Calculated properties

4H-SiC, Cl on the C site (ClC), 4H, on C(h), q = 0, 2S = 1
functional: r2SCAN + T-matrix
remark: not checked against measurements; leaves out scattering by the defect's spin or reorientation
lowest resonant phonon-scattering frequency (sharp or broad, from the scattering phase shifts): 6.7 THz

adsorbed AlI3 on iPr-dad-precovered (1.2 nm⁻²) Al/Ni-terminated NiAl(110), 1.64 nm² cell, iPr-dad: 1,4-diisopropyl-1,4-diazabutadiene
functional: rev-vdW-DF2
remark: an adsorbed state may be short-lived
shortest bond from adsorbate Al to surface Ni: 2.32 Å
shortest bond from adsorbate Al to surface Al: 3.16 Å
shortest bond from adsorbate I to surface Al: 3.13 Å
longest Al-I bond length within the adsorbate: 2.68 Å

α-Al2O3 (space group R-3c), Hf–N complex (HfAl–NO), ground-state configuration in each charge state
functional: DD-r2SCAN
remark: the supercell may bias an open shell's anisotropy; not checked against measurements
slope of the formation energy with tensile biaxial strain in the (001) plane (charge +1, Fermi level at the valence band top): -281 meV/%
slope of the formation energy with tensile strain under uniaxial stress along [100] (charge +1, Fermi level at the valence band top, minimum over orientations): -121 meV/%
slope of the formation energy with tensile strain under uniaxial stress along [100] (charge +1, Fermi level at the valence band top, maximum over orientations): -88 meV/%

reaction HBr + AlCl2(NH2)(H2O) → NH3 + AlBrCl2(H2O) in aqueous solution, purely implicit solvation in pure water, undissociated molecules at 1 M
functional: ωB97M-V/C-PCM//B3LYP-D4
remark: checked against only a few measurements
Gibbs energy of reaction at 25 °C: 16.2 kJ/mol

gas-phase reaction SiI3CH3 + HI → SiI4 + CH4
functional: transition-state theory with Eckart tunneling on CCSD(T)//ωB97X-D3(BJ)
remark: the same calculation in ωB97M-V missed its lab check on rates; its basis overbinds saddles with such heavy atoms, so the barrier is probably too low
log10 of the rate constant in cm³ molecule⁻¹ s⁻¹ (100 °C, high-pressure limit): -44.9
log10 of the rate constant in cm³ molecule⁻¹ s⁻¹ (200 °C, high-pressure limit): -38.3
log10 of the rate constant in cm³ molecule⁻¹ s⁻¹ (300 °C, high-pressure limit): -34.0
log10 of the rate constant in cm³ molecule⁻¹ s⁻¹ (400 °C, high-pressure limit): -31.0

amorphous InGaZnO4 surface at a coverage of 6.9 OH per nm², adsorbed product of the step O-AlEt2* + H2O → O-AlEt(OH)* + C2H6 (earlier: AlEt3 monomer binds at O-H and loses Et as C2H6), coverage 0.86 × 10¹⁴ cm⁻²
functional: r2SCAN on r2SCAN+rVV10 geometries
remark: one small patch, and a learned potential made the glass; the surface is metastable, as it has a lower form; the product may have lower forms
shift of the vacuum level by the adsorbate (relative to the adsorbate-free surface): 0.48 eV

rock salt Zn0.67Mg0.33O with Si on 2.08% of the cation sites and compensating vacancies on 2.08% of the cation sites, stress-free, one quasi-random Zn30Mg16SiO48 cell
functional: PBEsol
remark: the same calculation in r2SCAN+rVV10 missed its lab check
energy relative to the wurtzite phase: 42.4 meV per formula unit

an extra Ta atom in hydrogenated amorphous silicon carbonitride (SiCN:H) with 39% H, charge +3, Fermi level at mid-gap, mean over cells' lowest sites
functional: PBEsol on r2SCAN geometries
remark: not checked against measurements; the glass is a bond-switching model; an electronic state is unsure; the glass settled further in some cells
solution energy (against bulk Ta): 5.65 eV
solution energy (against a free Ta atom): -3.28 eV

shorted metal-ferroelectric-metal structure of Pca2_1 Hf0.5Zr0.5O2(001) with Mo(110) as top and bottom electrodes, 8 cation layers thick, ordered alloy under -2% biaxial strain, bcc Mo strained to match the film, abrupt interfaces, single domain, polarization relative to cubic fluorite
functional: PBEsol on r2SCAN+rVV10 geometries
remark: not checked against measurements
out-of-plane electric field in the film (negative if it opposes the polarization): 1.4 MV/cm

amorphous 2:3:1 indium-gallium-zinc oxide, In atom (bonded to 6 O at 2.09 to 2.30 Å), melt-quench model no. 6, without defects
functional: r2SCAN with semicore states
remark: such values missed their lab check, which had only other elements; a learned potential made the glass
quadrupole coupling C_Q of ¹¹⁵In: 141 MHz

H-terminated Si(110) (apart from the reaction site), band of the antisymmetric Ge-Cl stretch of Cl bonded to Ge (2 modes per cell) at the reacting site after the step GeCl4(g) → GeCl3* + Cl* (at two bonded surface atoms (bare Si and bare Si)), cell area 1.3 nm²
functional: r2SCAN+rVV10
remark: the product may have lower forms
mean length of the stretching bonds: 2.162 Å
Cartesian force constant between the bond's two atoms (along the bond): 12.3 eV/Å²

a 4-atom Sn cluster on monolayer 1T-HfS2, lowest form found, unreacted with the surface
functional: PBEsol
remark: the same calculation in r2SCAN+rVV10 missed its lab check
binding energy per atom against isolated adatoms (positive if bound): 0.23 eV
energy to detach one atom as an isolated adatom: 0.85 eV
energy to split into adsorbed clusters of 2 and 2 atoms: 1.38 eV

hydroxylated m-ZrO2(001) at a bridging OH coverage of 7.5 nm⁻², Cl atom (in CH3AlCl; bonded to Al, and to Zr of the surface; accepting an H bond from O) of the adsorbed product of the step O-H* + AlMe2Cl → O-AlMeCl* + CH4, coverage 0.93 × 10¹⁴ cm⁻²
functional: HSE06 ΔSCF on r2SCAN+rVV10 geometries
remark: its lab check passed, but had no case like this; the product may have lower forms
core-level Cl 2p3/2 binding energy (from the vacuum level of the adsorbate-free surface, calibrated to one measured line): 203.42 eV

a-InGaZnO (In:Ga:Zn = 3:2:1) with one O atom replaced by F, mean value over the sites
functional: HSE06
remark: a learned potential made the glass; not checked against measurements; some of the neutral vacancies are shallow in r2SCAN, and may ionise in a larger cell
Fermi level, counted upwards from the conduction band minimum, at which the ion takes two electrons and parts into a neutral O vacancy and a distant ion (charge +1): 0.70 eV

anatase-type TiO2 doped with 1 Ti-site Lu and 1 O-site F per 16 formula units, unstressed, most stable arrangement identified, Pm space group
functional: r2SCAN+rVV10
remark: not checked against measurements; 4f levels left out
theoretical band gap: 2.56 eV

Re (space group P63/mmc), Be migration by the vacancy mechanism, on Re's site, paired with a vacancy of Re
functional: optB86b-vdW on r2SCAN geometries
remark: the same calculation in r2SCAN missed its lab check on differences between solutes
activation energy of diffusion with equilibrium vacancies: 4.67 eV
activation energy of diffusion at a fixed vacancy concentration: 1.34 eV